Computed values

1. HfZrSeSO4, sheet: DFT (PBE) (remark: doubtful: the cell and its end members may not have kept one structure) energy of mixing from HfZrSeS5 and HfZrSeO5 as such sheets -130.8 meV/atom